DFT (r2SCAN) predicts that the (011̄3) face of Cu₈AlSi₂ [P3̄m1] has an E_surf of 1.29 J/m².

DFT (r2SCAN) predicts that the (1 1 1) face of MgCrO₄ [Cmcm] (non-spin-polarized) has an E_surf of 0.68 J/m².